Computed values

C13H12CuN2O8 (space group P-1) | r2SCAN+rVV10 | Bader volume averaged over N sites: 12.2 Å3 | Bader volume averaged over H sites: 4.1 Å3 | Bader volume averaged over Cu sites: 10.8 Å3 | Bader volume averaged over C sites: 8.6 Å3 | Bader volume averaged over O sites: 17.3 Å3
C18H12N4O4 (space group P-1) | r2SCAN+rVV10 | CBM effective mass: 8.20 mₑ
Li2BaS2 (space group I4/mmm) | r2SCAN + SOC | valence-band spin splitting: 0.00 meV | spin-splitting coefficient αVB: 0.00 eV Å | energy separation of the spin-split conduction bands: 0.00 meV | spin-splitting coefficient α for conduction electrons: 0.00 eV Å
Sr2Pt4InSb3 (space group P-4m2) | r2SCAN | DOS at the Fermi level (SOC included): 0.48 per eV per atom
SrBiMnSbO6 (space group Pc) | r2SCAN+U | calculated E_gap: 2.94 eV
Tl2SnF4 (space group P21/m) | r2SCAN | Tl 6s electron count per atom (filled states): 1.8 | mean energy of the filled thallium 6s states measured from the valence band edge: -3.33 eV | Tl 6p electron count per atom (filled states): 0.5 | mean energy of the filled thallium 6p states measured from the valence band edge: -3.79 eV | Sn 5s electron count per atom (filled states): 1.6 | mean energy of the filled tin 5s states measured from the valence band edge: -3.96 eV
Cs3NaU3Se8 (space group R-3m) | r2SCAN+rVV10 | ΔEf: -1.56 eV per atom
Y3Cu2In4 (space group C2/m) | r2SCAN | ε2 at 3 eV excluding the intraband (Drude) term: 13 | ε2 at 5 eV excluding the intraband (Drude) term: 7.7
Na2Mg2(C2O4)3·2H2O (space group P21/c) | r2SCAN+rVV10 | magnitude of the Mg quadrupole coupling constant: 5.60 MHz | highest-frequency Mg NQR line: 1.64 MHz
MnCr2VO6 (space group P1) | HSE06 | highest Mn on-site moment magnitude within atom-centered spheres: 4.03 μ_B | highest Cr on-site moment magnitude within atom-centered spheres: 2.45 μ_B | highest V on-site moment magnitude within atom-centered spheres: 0.84 μ_B
kappa-phase Hf9Mo4B | r2SCAN | ρ × λ (worst axis): 41.3 ×10⁻¹⁶ Ω m²
Au5Sb4 (space group I4/m) | r2SCAN+rVV10 | σ_abs/V for a small spherical nanoparticle in water at λ = 400–700 nm: 13 μm²/μm³ | σ_abs/V for a small spherical nanoparticle in water at λ = 700–1350 nm: 2.9 μm²/μm³